Calculated properties

Crystal  Space group  Case  Theory  Net magnetic moment [μB/atom]
La1 Mn1 Zn2  P4/mmm  -2.25% biaxial strain in the (001) plane  PBEsol  0.8